Calculated properties

PBE+D3(BJ) predicts that neutral sulfur on the selenium site (site 2 of 2) in ordered InSe0.5S0.5 (P3m1) (32-atom supercell, elemental reference states) has a formation enthalpy of -0.26 eV.
PBE gives ordered Zr0.5Ti0.5O2(001) (P2/c) (10.3 Å thick film) a surface energy σ of 0.95 J m-2.
PBEsol+D3(BJ)-ATM gives ordered Ge0.75Si0.25(11-20) (R3m) (7.9 Å thick hydrogen-passivated film) an E_vac − E_VBM of 4.41 eV.
PBE gives neutral bismuth on the sodium site in Na2AgBi3S6 (P-1) (24-atom supercell, elemental reference states) (remark: doubtful) a formation enthalpy of 3.00 eV.
PBE predicts that HfC(0001) (P6_3/mmc) (4.6 Å thick film) has a surface energy σ of 1.56 J m-2. Measurements on HfC (phase not stated) find a mean surface energy of 2.13 J/m² (1723 K, multiphase equilibrium).
r2SCAN predicts that C substituting for P in MoP (P3m1) (1 in 18) has a substitutional energy of 2.29 eV.
r2SCAN predicts that Cd substituting for Al in a sheet of AlS (1 in 18) (remark: doubtful) has an EA of 5.46 eV.
PBE gives the (100) surface of YAl2N3 (P21/m) (11.1 Å film) (remark: doubtful: the gap is so narrow that the bands may be crossed or inverted) a calculated electronic band gap of 0.11 eV.